Computed values

Within SG4, AlB4P3As2 [R3m] (at 1.5 GPa) (remark: without LO-TO splitting) is found to have an ω_max(Γ) of 772 cm-1.
Within r²SCAN, In3Al2P3As2 [R3m] (pressurized to 1.5 GPa) (remark: without LO-TO splitting) is found to have an ω_max(Γ) of 448 cm-1.
orthorhombic Cd2SnO4 (strained +1.2% in shear between [001] and [010]) was studied in GGA-PBEsol (remark: without LO-TO splitting), where its ω_max(Γ) equals 588 cm-1.
Within r²SCAN, CsPbBr3 [Cmcm] (+2.4% biaxial strain in the (010) plane) (remark: without LO-TO splitting) is found to have an ω_max(Γ) of 136 cm-1.
BeZnGe2As4 [I-4] (+0.5% uniaxial strain along [110]) was studied in HSE (remark: without LO-TO splitting), where its ω_max(Γ) equals 513 cm-1.
NaRhS2 [R-3m] was studied in GGA-PBEsol (remark: without LO-TO splitting), where its ω_max(Γ) equals 325 cm-1.
V2Ni2GeSi [P4mm] was studied in MACE-MPA-0 (machine-learned potential) (remark: without LO-TO splitting), where its ω_max(Γ) equals 389 cm-1.
Within PET-OMat-S (machine-learned potential), BaMgPd2Zn2 [P-3m1] (+1% biaxial strain in (11-20), no Poisson relaxation) (remark: without LO-TO splitting) is found to have an ω_max(Γ) of 220 cm-1.